{"formula": "HfZrO4", "sg": "Pc", "case": "La on Hf's site next to Ti on Hf's site, polar orthorhombic phase, Hf and Zr in alternate (001) planes, charge 0, spin 1/2, about C1 symmetry, nucleus: Zr with 7 O at 2.03 to 2.24 Å, 3.21 Å from the atom with the most spin", "xc": "DD-PBE0 on HSE06 geometries", "remark": "hardly checked against measurements for such a metal; a lower, rearranged state exists; the isotropic part is numerically unsure by about 3 MHz; the isotropic part lacks core polarization", "isotropic ⁹¹Zr hyperfine coupling a [MHz]": 3.17}
{"formula": "m-HfO2", "case": "C dopant on an O site paired with a Mg dopant on a Hf site (C_O–Mg_Hf), charge -1, spin 1/2, on the O site with 3 Hf at a mean 2.08 Å, about C1 symmetry, nucleus: Hf with 7 O at 2.03 to 2.23 Å, 3.08 Å from the atom with the most spin", "xc": "DD-PBE0 on HSE06 geometries", "remark": "this charge is never the stable one; the isotropic part lacks core polarization", "isotropic ¹⁷⁷Hf hyperfine coupling a [MHz]": 33.4, "axial ¹⁷⁷Hf hyperfine coupling b (A∥ = a + 2b) [MHz]": 1.91}
{"formula": "the reaction AlH2(N(CH3)3)* → AlH(N(CH3)3)* + H* on Al/Cu-terminated η2-CuAl(001) (axes b < c < a)", "xc": "rev-vdW-DF2", "Al-H distance in the transition state (breaking bond) [Å]": 2.54, "magnitude of the transition state's imaginary frequency (rigid slab) [cm-1]": 353, "zero-point correction to the forward barrier [eV]": -0.07}
{"formula": "amorphous In-Ga-Zn oxide (In:Ga:Zn = 2:1:3)", "case": "12 O atoms (those within 4 Å of the defect) at an O vacancy (charge 0; the missing O was bonded to 2 In and 1 Zn; nearest metals Zn at 1.3 Å, In at 2.1 Å, In at 2.2 Å, Ga at 2.9 Å and Ga at 3.0 Å)", "xc": "r2SCAN", "remark": "not checked against measurements; a learned potential made the glass", "mean initial-state O 1s binding-energy shift (relative to the same atoms without the defect) [eV]": 0.02}
{"formula": "bixbyite In2O3", "case": "N dopant on an O site (N_O), net spin 0 μB at charge +1 and 1 μB at charge 0", "xc": "HISS", "remark": "one charge is never the lowest (negative U); a lower electronic state was found; from an extrapolated curve; such values missed their lab check", "relaxation energy (charge 0, from the geometry of charge +1) [eV]": 4.47}
{"formula": "the reaction CH3OH* → CH3O* + H* on Mo(321) precovered with 2.7 CH2CHCH2 per nm²", "case": "1.11 nm² cell", "xc": "optB88-vdW//rev-vdW-DF2", "remark": "the same calculation in rev-vdW-DF2 missed its lab check on clean surfaces' barriers; the layer rearranges into a higher form than its reference, and a lower one may exist", "reverse activation barrier from the separately adsorbed products [eV]": 1.81}
{"formula": "gaseous NiCp(allyl)", "case": "name: (allyl)(cyclopentadienyl)nickel", "xc": "G0W0@ωB97X-D3(BJ)//ωB97X-D3(BJ)", "remark": "not checked against measurements", "binding energy of occupied level 1 (counted from the highest, with levels of like energy grouped) [eV]": 7.0, "binding energy of occupied level 2 (counted from the highest, with levels of like energy grouped) [eV]": 7.9, "binding energy of occupied level 3 (counted from the highest, with levels of like energy grouped) [eV]": 8.2, "binding energy of occupied level 4 (counted from the highest, with levels of like energy grouped) [eV]": 8.5, "binding energy of occupied level 5 (counted from the highest, with levels of like energy grouped) [eV]": 9.2, "binding energy of occupied level 6 (counted from the highest, with levels of like energy grouped) [eV]": 9.6}
{"formula": "SiH(CH3)3* → SiH(CH3)2* + CH3* over Ir(111) precovered with acetylacetonate at 3.1 nm⁻²", "case": "1.61 nm² cell, acac: acetylacetonate", "xc": "rev-vdW-DF2", "remark": "this method missed its lab check on clean surfaces' barriers; the layer has a lower arrangement that the search missed; the layer rearranges into a lower form than its reference; the search may have missed a lower arrangement of the layer; the barrier may be too low, as DFT didn't follow the whole path", "activation barrier from the adsorbed reactant [eV]": 2.60, "energy of the transition state relative to the gas-phase reactant [eV]": 2.27}
{"formula": "β-Si3N4(0001) (NH2: 6.0/nm², NH: 6.0/nm²)", "case": "reaction N-Ta(NtBu)(NEt2)2* + N2H4 → N-Ta(NtBu)(NEt2)(NHNH2)* + HNEt2 (co-reactant's ligand exchange; following N-H* + Ta(NtBu)(NEt2)3 → N-Ta(NtBu)(NEt2)2* + HNEt2; the grafted Ta is bonded to one NH of the surface), 1.50 nm² cell", "xc": "r2SCAN+rVV10", "length of the new Ta-N bond in the product [Å]": 1.98}
{"formula": "gaseous AlC5H12N in the saturated vapor over solid Al2(C5H10N)2H4 (C5H10N has SMILES C1CC[N-]CC1)", "case": "molecular crystal, space group P21/c, 2 formula units per primitive cell", "xc": "rev-vdW-DF2", "remark": "this method missed its lab check on differences between like compounds; melting and decomposition are ignored; this method overstates metal-organics' vapor pressures, on average over tenfold; this functional's sublimation energies depend on the pseudopotentials", "mole fraction (at the temperature where the vapor pressure is 1 Torr)": 1.3e-08}
{"formula": "amorphous 1:4:1 indium-gallium-zinc oxide", "case": "nearest metal to an H on metal at an O vacancy holding one H (charge -1; with two electrons trapped on metals)", "xc": "r2SCAN ΔSCF", "remark": "not checked against measurements; a learned potential made the glass; some sites may ionize in a larger cell; some sites include a lasting rearrangement of the glass; most sites are probably less stable than at charge +1", "scatter (1σ) of the core-level Ga 2p binding-energy shift (over 19 sites where that is Ga) [eV]": 0.30, "scatter (1σ) of the core-level Zn 2p binding-energy shift (over 6 sites where that is Zn) [eV]": 0.40}
{"formula": "(2×1)-reconstructed Si(001) slab with the remaining surface sites capped by Cl atoms", "case": "reaction SnCl2(g) → SnCl2* (addition to dangling bonds; the Sn atom bridges the two sites) at the two atoms of one dimer (bare Ge and bare Ge), 2.36 nm² cell", "xc": "r2SCAN+rVV10", "zero-point correction to the reaction energy (from the separated reactants to the product) [eV]": 0.04}
{"formula": "W", "sg": "Im-3m", "case": "kink in a step parallel to the [1-11] direction on the (110) facet, unreconstructed, from the vicinal (17 14 -5) surface with kinks 11.8 Å apart and terraces 9.2 Å wide, mean over the W atoms with 10 neighbours within 3.28 Å", "xc": "PBEsol", "outward displacement from the bulk site (normal to the vicinal surface) [Å]": -0.08, "mean change in its bond lengths from the bulk [%]": -1.5, "centre of its occupied d states (relative to the Fermi level) [eV]": -2.48}
{"formula": "decomposition of chemisorbed or physisorbed Si3H8 to surface-bound SiH3SiHSiH3 and H on Si/Ti-terminated Ti5Si3(0001)", "xc": "RPBE//rev-vdW-DF2", "remark": "not checked against measurements; the program warned about an electronic state", "reaction energy (each species adsorbed separately) [eV]": -1.41}
{"formula": "wurtzite GaN", "sg": "P63mc", "case": "Mg on Ga's site next to a vacancy of Ga, net spin 2 μB at charge +2 and 1 μB at charge +1", "xc": "HISS", "remark": "the same atoms are lower as another defect; from an extrapolated curve; such barriers missed their lab check, and real ones can be far lower", "classical capture barrier from the configuration-coordinate curves (electron capture at charge +2) [eV]": 1.73}
{"formula": "solid Hf(iPr-amd)2Cl2", "case": "molecular crystal, space group P21/c, 8 formula units per primitive cell, hypothetical packing copied from the Zr analogue", "xc": "r2SCAN-D4//rev-vdW-DF2", "remark": "the same calculation in rev-vdW-DF2 missed its lab check on differences between like compounds", "static sublimation energy (no vibrations) [kJ/mol]": 120.1, "sublimation enthalpy at 298 K (estimated as the static energy minus 2RT) [kJ/mol]": 115.2, "D4 dispersion part of the static sublimation energy [kJ/mol]": 77.7}
{"formula": "ordered AlSb0.75As0.25", "sg": "P-43m", "case": "interstitial Ta atom (Ta_i), an ordered alloy, in the growth that favours it most, with chemical potentials relative to the elements of -0.44 eV for Ta", "xc": "r2SCAN+rVV10 with HSE06 band edges", "remark": "a lower state may be missing; the defect may not keep this charge in a larger cell; not checked against measurements", "formation energy with Fermi level at valence band top (charge -2) [eV]": 7.52}
{"formula": "adsorbate-free Ru(0001)", "case": "one impact of a neutral 25 eV Ar atom, incident along the normal, on a line that passes 1.49 Å from Ru at the top and 1.54 Å from Ru at the top, slab at 0 K, at the moment of the greatest force on the projectile", "xc": "r2SCAN+rVV10 on r2SCAN geometries", "remark": "not checked against measurements; one trajectory, not a mean", "potential energy (relative to the slab at rest and the projectile far away) [eV]": 15.78}
{"formula": "gas-phase ligand-exchange reaction ZnCl2 + SiH2I2 → ZnClI + SiH2ClI", "xc": "ωB97M-V//ωB97X-D3(BJ)", "remark": "not checked against measurements", "reaction enthalpy at 298 K [kJ/mol]": -38.3, "Gibbs energy of reaction at 100 °C and 1 bar [kJ/mol]": -42.4, "Gibbs energy of reaction at 200 °C and 1 bar [kJ/mol]": -43.5, "Gibbs energy of reaction at 300 °C and 1 bar [kJ/mol]": -44.6, "Gibbs energy of reaction at 400 °C and 1 bar [kJ/mol]": -45.6}
{"formula": "amorphous ternary oxide containing indium and gallium in a mole ratio of 1 to 5", "case": "O atom (of a hydroxyl; neighbours Ga at 1.90 Å (which has 4 O), Ga at 2.06 Å (5 O); H at 0.977 Å; 0.98 Å from the defect) at interstitial H (charge +1; as a hydroxyl; nearest metals Ga at 2.4 Å, Ga at 2.6 Å, Ga at 2.9 Å, Ga at 2.9 Å and In at 3.1 Å)", "xc": "r2SCAN with half a core hole", "remark": "such values missed their lab check; a learned potential made the glass; includes a lasting rearrangement of the glass", "shift of the onset of the O K-edge absorption (relative to the same atom without the defect) [eV]": 2.06, "shift of the centroid of the O K-edge absorption (relative to the same atom without the defect) [eV]": 1.59}
{"formula": "interstitial H near the interface of orthorhombic Hf0.5Zr0.5O2(100) on amorphous Al2O3", "case": "2.1 Å into the amorphous Al2O3 from interface 2, bonded to 1 O at charge +1, bonded to 1 Al at charge -1", "xc": "HSE06", "remark": "one site in one model; a metastable level; this method missed its lab check", "transition level above valence band of orthorhombic Hf0.5Zr0.5O2 (0/-1) [eV]": 2.16, "transition level below conduction band of orthorhombic Hf0.5Zr0.5O2 (0/-1) [eV]": 3.40, "transition level above valence band of amorphous Al2O3 (0/-1) [eV]": 1.76, "transition level below conduction band of amorphous Al2O3 (0/-1) [eV]": 3.67}
{"formula": "bare Ta(110)", "case": "C atom (bonded to 3 H and C) of intact adsorbed EtOH, coverage 0.81 per nm²", "xc": "RPBE ΔSCF on r2SCAN+rVV10 geometries", "remark": "at best metastable, as a reacted form is lower", "core-level C 1s binding energy (from the Fermi level, calibrated to one measured line) [eV]": 285.56}
{"formula": "the reaction Rh(CH2CHCH2)(CO)2* → Rh(CH2CHCH2)(CO)* + CO* on Si-terminated MnP-type RhSi(011) (axes b < a < c) precovered with 7.6 CH3 per nm²", "case": "1.58 nm² cell", "xc": "harmonic transition-state theory on RPBE//rev-vdW-DF2", "remark": "the layer rearranges into a higher form than its reference, and a lower one may exist; the barrier may be far too high, as the path may not begin at the reactant's lowest pose; the search may have missed a lower arrangement of the layer; may be too fast, as any rise to the separated fragments isn't counted; the reactant is unbound in this method, so this means little", "log10 of the forward rate constant in s⁻¹ (200 °C)": 5.8, "log10 of the forward rate constant in s⁻¹ (300 °C)": 7.1, "log10 of the forward rate constant in s⁻¹ (400 °C)": 8.0}
{"formula": "a Si dangling bond (backed by two Si and one O) near the interface of HfO2 on Si(001)", "case": "0.4 Å into the Si from interface 1, the upper (001) face of Si against HfO2, total charge 0, reaction: Si• + HCl → Si-Cl + H", "xc": "LC-ωPBE", "remark": "one path at one site in one model; an end point may not be fully relaxed; not checked against measurements", "reaction energy from separated reactants to separated products [eV]": 0.56}
{"formula": "3C-SiC", "case": "vanadium dopant on a Si site, 3C polytype, charge -1, spin 1, about Td symmetry, nucleus: C with 3 Si at 1.85 Å and 1 V at 2.02 Å, 2.02 Å from the atom with the most spin, mean of 4 alike", "xc": "PBEsol on HSE06 geometries", "remark": "not a gapped ground state in this method", "isotropic ¹³C hyperfine coupling a [MHz]": -7.74, "axial ¹³C hyperfine coupling b (A∥ = a + 2b) [MHz]": 0.14, "net spin on the atom (in its Voronoi cell) [electrons]": -0.003}
{"formula": "amorphous ternary oxide containing gallium and zinc in a mole ratio of 5 to 1", "case": "O atom (bonded to 3 Ga; 3.89 Å from the defect) at an O vacancy (charge +2; the missing O was bonded to 3 Ga; nearest metals Ga at 1.5 Å, Ga at 2.0 Å, Ga at 2.8 Å, Ga at 3.0 Å and Ga at 3.4 Å)", "xc": "r2SCAN", "remark": "such values missed their lab check; a learned potential made the glass", "quadrupole coupling C_Q of ¹⁷O [MHz]": 5.11, "field-gradient asymmetry η": 0.18}
{"formula": "monoclinic ZrO2", "case": "interstitial C atom (C_i), net spin 1 μB at charge +3 and 0 μB at charge +2, in a metastable form at charge +2", "xc": "DD-r2SCAN", "remark": "one charge is never the lowest (negative U)", "mass-weighted displacement ΔQ between the charge states (+3/+2) [amu^½ Å]": 2.56, "largest displacement of an atom between the charge states (+3/+2) [Å]": 0.31}
{"formula": "amorphous Ga2O3", "case": "O atom (bonded to 3 Ga; 3.03 Å from the defect) at interstitial H (charge -1; as H on metal; nearest metals Ga at 1.5 Å, Ga at 2.5 Å, Ga at 2.8 Å, Ga at 3.0 Å and Ga at 3.2 Å)", "xc": "HSE06 on r2SCAN geometries", "remark": "such values missed their lab check; a learned potential made the glass; usually not the lowest form at this charge; includes a lasting rearrangement of the glass", "quadrupole coupling C_Q of ¹⁷O [MHz]": 6.68}
{"formula": "Pd_4 on single-layer MoSe2", "case": "lowest form found, unreacted with the surface", "xc": "r2SCAN+rVV10", "remark": "this method missed its lab check", "binding energy per atom against isolated adatoms (positive if bound) [eV]": 0.25, "energy to detach one atom as an isolated adatom [eV]": 0.50, "binding energy per atom against free atoms (positive if bound) [eV]": 2.73, "energy to split into adsorbed clusters of 2 and 2 atoms [eV]": 0.82}
{"formula": "hydroxylated α-cristobalite SiO2(101) (single silanols, 4.9 OH/nm²)", "case": "band of the O-H stretch of OH bonded to Hf (the 3rd highest in wavenumber of 3 such; one mode per cell) at the reacting site before the step Hf-O-H* + GaMe3 → Hf-O-GaMe2* + CH4 (earlier: HfCl4 binds at O-H and loses Cl as HCl, then H2O replaces the grafted group's Cl with OH, releasing HCl (three times)), 1.6 nm² cell", "xc": "PBEsol", "mean length of the stretching bonds [Å]": 0.973}
{"formula": "HfSiO4", "sg": "I41/amd", "case": "La on Hf's site next to interstitial H, charge 0, C1 symmetry, local vibrational mode: the 4th highest of 4, a bend or wag of H across its bond to O, in a phonon gap", "xc": "r2SCAN", "remark": "its lab check passed, but had no case like this", "harmonic wavenumber [cm-1]": 751}
{"formula": "(2×1)-reconstructed Si(100) surface with one Si–OH and one Si–H per dimer, all Si–OH on the same side of the row", "case": "surface Si atom (bonded to H and 2 Si, and to C of the adsorbate; 1.4 Å below the adsorbate-free surface's top heavy atom) beside reacted COS (inserted into a surface Si-Si bond), coverage 0.85 per nm²", "xc": "HSE06 ΔSCF on r2SCAN+rVV10 geometries", "remark": "its lab check passed, but had no case like this; the surface is metastable, as it has a lower form; other products may be lower", "core-level Si 2p3/2 binding energy (from the vacuum level of the adsorbate-free surface, calibrated to one measured line) [eV]": 104.24, "core-level Si 2p3/2 binding-energy shift (relative to the substrate's own line) [eV]": 0.56}